Simulation summary

[DFT-LDA] FeCrB4 (P-6m2, no. 187), +1% [1-100] uniaxial strain: DOS within ~0.2 eV of E_F = 0.480 states/eV per atom
[rev-vdW-DF2] CrNbSe4 (P-6m2) (remark: doubtful): DOS within ~0.2 eV of E_F = 0.502 states/eV per atom
[PBE+D3(BJ)] Au2LiRb (P4/mmm, no. 123): DOS within ~0.2 eV of E_F = 0.206 states/eV per atom
[DFT-LDA] RuWSi4 (C2/m, no. 12): DOS within ~0.2 eV of E_F = 0.336 states/eV per atom
[WC] Pt3Co3FeMn (R-3m, no. 166), keeping the MnFeCo3Ni3 lattice: DOS within ~0.2 eV of E_F = 1.194 states/eV per atom, spin polarisation of the electronic states near the Fermi level = 29.37 %, largest single-site spin moment (m_max) = 2.342 μB
[DFT (PBEsol)] TaNb2TiSi4 (Pmm2, no. 25), -2% [100] uniaxial strain: DOS within ~0.2 eV of E_F = 0.441 states/eV per atom, E(ε) − E(0) = 0.596 meV/atom, tension-positive uniaxial stress = -0.615 GPa
[PBE+D3(BJ)] AlInO3 (Pm-3m, no. 221), at 3 GPa: DOS within ~0.2 eV of E_F = 0.236 states/eV per atom
[LAK] Nb2HfN3 (P-3m1, no. 164): DOS within ~0.2 eV of E_F = 0.417 states/eV per atom
[DFT (PBEsol)] Cu2AgCo (Pmm2, no. 25), -0.8% [001] uniaxial strain: DOS within ~0.2 eV of E_F = 0.893 states/eV per atom, mean Fermi velocity ⟨v_F⟩ = 2.923 10⁵ m/s, spin polarisation of the electronic states near the Fermi level = -62.34 %, largest single-site spin moment (m_max) = 1.603 μB, E(ε) − E(0) = 0.566 meV/atom
[DFT-LDA] LiNiLa (P-62m, no. 189): DOS within ~0.2 eV of E_F = 0.630 states/eV per atom
[DFT (PBE)] ZrTiSi2 (Pmn21): DOS within ~0.2 eV of E_F = 0.300 states/eV per atom
[WC] Co3Al5 (Im-3m, no. 229): DOS within ~0.2 eV of E_F = 0.580 states/eV per atom, spin polarisation of the electronic states near the Fermi level = 2.82 %, largest single-site spin moment (m_max) = 0.062 μB
[DFT (PBE)] CoMn3O4 (R-3m, no. 166): DOS within ~0.2 eV of E_F = 0.697 states/eV per atom, spin polarisation of the electronic states near the Fermi level = -5.06 %, largest single-site spin moment (m_max) = 4.186 μB
[vdW-DF2] NiCo2Si6 (I4/mmm, no. 139), +0.8% isotropic strain within the (110) plane: DOS within ~0.2 eV of E_F = 0.308 states/eV per atom, E(ε) − E(0) = 0.898 meV/atom, mean biaxial stress (tension positive) = 1.218 GPa
[DFT (PBEsol)] hcp Ir: DOS within ~0.2 eV of E_F = 1.165 states/eV per atom, mean Fermi velocity ⟨v_F⟩ = 5.458 10⁵ m/s
[DFT-LDA] WTaTe4 (P-6m2, no. 187): DOS within ~0.2 eV of E_F = 0.532 states/eV per atom
[DFT (PBE)] ZrCo2Si2 (I4/mmm, no. 139), +1% isotropic strain within the (001) plane: DOS within ~0.2 eV of E_F = 0.584 states/eV per atom, E(ε) − E(0) = 2.699 meV/atom, mean biaxial stress (tension positive) = 3.118 GPa
[PBE+D3(BJ)] Ba2N (R-3m): DOS within ~0.2 eV of E_F = 0.643 states/eV per atom, mean Fermi velocity ⟨v_F⟩ = 2.777 10⁵ m/s
[DFT (PBEsol)] InBaCsP2 (P-4m2, no. 115) (remark: doubtful): DOS within ~0.2 eV of E_F = 0.086 states/eV per atom
[DFT (PBE)] Au4N3H3 (C2, no. 5), keeping the Au4N3F3 lattice: DOS within ~0.2 eV of E_F = 0.485 states/eV per atom
[revPBE] Mo (Im-3m, no. 229): DOS within ~0.2 eV of E_F = 0.640 states/eV per atom, mean Fermi velocity ⟨v_F⟩ = 7.614 10⁵ m/s
[DFT (PBE)] Nb3TaC2N2 (R-3m, no. 166), +1.6% isotropic strain within the (0001) plane: DOS within ~0.2 eV of E_F = 0.416 states/eV per atom, E(ε) − E(0) = 8.659 meV/atom, mean biaxial stress (tension positive) = 7.977 GPa
[DFT (PBEsol)] rhombohedral Sb, +1.2% isotropic strain within the (0001) plane (remark: doubtful: the k-mesh, or the interpolation on it, may be too coarse): DOS within ~0.2 eV of E_F = 0.081 states/eV per atom
[RPBE] VTiO4 (Imm2, no. 44): DOS within ~0.2 eV of E_F = 0.460 states/eV per atom, largest single-site spin moment (m_max) = 0.796 μB
[DFT (PBEsol)] LaB6 (Pm-3m, no. 221), +1.5% [001] uniaxial strain: DOS within ~0.2 eV of E_F = 0.129 states/eV per atom, E(ε) − E(0) = 3.332 meV/atom, tension-positive uniaxial stress = 6.982 GPa
[WC] Ir5La (P6/mmm, no. 191): DOS within ~0.2 eV of E_F = 1.316 states/eV per atom
[DFT (PBEsol)] MoTiSi (P3m1, no. 156): DOS within ~0.2 eV of E_F = 0.623 states/eV per atom, mean Fermi velocity ⟨v_F⟩ = 3.143 10⁵ m/s, direction-averaged ω_p = 3.815 eV, intraband plasma frequency ω_p (E ∥ ab) = 3.801 eV, ħω_p,c = 3.844 eV, direction-averaged resistivity scaling figure of merit (ρ_0λ) = 14.51 10⁻¹⁶ Ω m²
[DFT-LDA] AlIn2NAs2 (P3m1, no. 156), at 4.5 GPa: DOS within ~0.2 eV of E_F = 0.170 states/eV per atom
[DFT (PBEsol)] CoFe3B2 (Fmm2, no. 42): DOS within ~0.2 eV of E_F = 0.718 states/eV per atom, spin polarisation of the electronic states near the Fermi level = -4.44 %, largest single-site spin moment (m_max) = 1.816 μB
[DFT-LDA] Ni5Ca (P6/mmm, no. 191), keeping the CaZn5 lattice: DOS within ~0.2 eV of E_F = 1.491 states/eV per atom, spin polarisation of the electronic states near the Fermi level = -69.36 %, largest single-site spin moment (m_max) = 0.561 μB
[DFT (PBEsol)] Cu2CaSrO4 (P4/mmm, no. 123), -1% isotropic strain within the (110) plane: DOS within ~0.2 eV of E_F = 0.178 states/eV per atom, E(ε) − E(0) = 2.259 meV/atom, mean biaxial stress (tension positive) = -2.711 GPa
[optB88-vdW] BiIn (P4/nmm, no. 129) (remark: doubtful): DOS within ~0.2 eV of E_F = 0.312 states/eV per atom